First-principles data

When a surface Ru atom (bonded to 6 Al and 4 Ru, and to 2 C and Ru of the adsorbate; 0.3 Å above the adsorbate-free surface's top heavy atom) beside reacted RuCp2 (split into C10H9Ru (on Al and Ru) and H (on Ru)) on bare, unpassivated (110) RuAl (surface concentration Γ = 1.00 nm⁻²) is calculated with r2SCAN+rVV10 (remark: other products may be lower), the smallest bond length d(Ru–Al) is 2.58 angstrom, the maximum bond distance r_max(Ru–Al) is 2.79 angstrom, the smallest bonded Ru–Ru distance is 2.93 angstrom, the max. Ru-Ru bond distance is 3.17 angstrom, the distance from Ru to the nearest C atom of the adsorbate is 2.13 angstrom and the length of the longest ruthenium–carbon bond to the adsorbed species is 2.34 angstrom.